Computed values

VCr2AlO6 (space group R3), +1% biaxial strain in the (0001) plane
functional: SevenNet-0+D3(BJ) (machine-learned potential)
remark: not the ground state
volume: 10.0 Å³ per atom

Li4CuCoO4 (space group P2/m), -0.5% biaxial strain in the (001) plane
functional: DFT-PBE
volume: 9.5 Å³ per atom

monoclinic Ga₃YN₄ (space group #12)
functional: DFT-PBE
volume: 11.4 Å³ per atom

ilmenite CdSnO3 (space group R-3), +2% biaxial strain in the (10-10) plane
functional: MACE-MPA-0+D3(BJ) (machine-learned potential)
volume: 13.5 Å³ per atom